DFT results

At the PBEsol level, ordered Mg0.2Zn0.8O (Cm) shows a Zn–neighbour distance averaged over the 4 closest atoms of 1.976 Å.